DFT results

Ge7SiC4 (P3m1, No. 156), neutral antisite Si on the Ge sublattice (site 3 of 7), 36-atom supercell, elemental reference states; DFT-PBEsol; E_f: -0.69 eV